compound & system & method & remark & result \\
\hline
a-HfO2 slab with 6.7 surface OH per nm² & reaction O-H* + Hf(NMe2)4 → O-Hf(NMe2)3* + HNMe2 (Hf(NMe2)4 = tetrakis(dimethylamido)hafnium) at a full inhibitor layer of 1-octanethiol (bound by OctSH + OH* → C8H17S* + H2O; 4.2 per nm²), less one molecule per cell,, cell footprint 1.19 nm² & r2SCAN+rVV10 & an unconfirmed saddle; one patch of a glass that a learned potential made & q_B(reacting O, TS) from Bader charge analysis -1.24 e; q_B(reacting H, TS) from Bader charge analysis 0.59 e; q_B(reacting Hf, TS) from Bader charge analysis 2.41 e; q_B(reacting N, TS) from Bader charge analysis -1.23 e \\
TiN(111) with a full monolayer of O at the next-layer N lattice sites and 1/3 ML H bonded to O & reaction O-H* + Hf(MeCp)2Me(OMe) → O-Hf(MeCp)2Me* + MeOH (Hf(MeCp)2Me(OMe) = methoxo(methyl)bis(methylcyclopentadienyl)hafnium), cell footprint 1.62 nm² & RPBE//r2SCAN+rVV10 & not checked against measurements & ΔE_r for forming the adsorbed products from the non-interacting reactants 1.59 eV; reaction energy between isolated reactants and isolated products 1.83 eV; annealed-surface reaction energy, separated reactants to separated products 1.63 eV; reaction energy for desorption of the gaseous product 0.24 eV \\
bare W(110) & reaction [C5H14NSi]* + ZrCp(NMe2)3 → NMe2* + [C5H14NSi]Zr(C5H5)(NMe2)2* (ZrCp(NMe2)3 = (cyclopentadienyl)tris(dimethylamido)zirconium) at a full inhibitor layer of (dimethylamino)trimethylsilane (bound by SiMe3(NMe2) → SiC5H14N* + ½ H2; 2.0 per nm²), 1.48 nm² cell, gas at 10 Pa & transition-state theory on r2SCAN+rVV10 & not checked against measurements; from a constrained structure, not a true saddle; the final products' energy is unknown; with estimated vibrations & log10 of the site-normalized net reaction rate in s⁻¹ at 150 °C, with competing channels neglected -34.4; log10 of the site-normalized net reaction rate in s⁻¹ at 250 °C, with competing channels neglected -29.2; log10 of the site-normalized net reaction rate in s⁻¹ at 350 °C, with competing channels neglected -25.6 \\
bare Cu(111) & reaction [C4H9S]* + TiI4 → I* + [C4H9S]TiI3 at a full inhibitor layer of butanethiol (bound by BuSH → C4H9S* + ½ H2; 6.1 per nm²), less one molecule per cell,, 1.48 nm² cell & optB88-vdW//r2SCAN+rVV10 & not checked against measurements; the separated products may be too high & reaction energy between isolated reactants and isolated products -0.04 eV \\
low-cristobalite SiO2(101) carrying 4.9 surface-bound NH2 species per nm² & bis(cyclopentadienyl)ruthenium adsorbed, cell footprint 1.63 nm² & r2SCAN+rVV10 & the slab has a lower form; the surface is metastable, as it has a lower form & change in surface dipole moment per simulation cell upon adsorption (positive when its positive end faces outward) -0.05 e Å; vibrational zero-point term in the adsorption energy 0.04 eV; entropy of adsorption in the harmonic approximation at 250 °C and 1 bar -162 J/(mol K) \\
Ru(0001) (clean surface) & reaction [C5H7O2]* + HfCp2Me2 → Me* + [C5H7O2]Hf(C5H5)2Me* (HfCp2Me2 = bis(cyclopentadienyl)dimethylhafnium) at a full inhibitor layer of acetylacetone (enol) (bound by Hacac → C5H7O2* + ½ H2; 2.5 per nm²), less one molecule per cell,, cell footprint 1.57 nm² & r2SCAN+rVV10 & not checked against measurements; from a constrained structure, not a true saddle & saddle-point energy relative to the isolated reactants -0.34 eV; energy barrier with respect to the adsorbed state 0.81 eV \\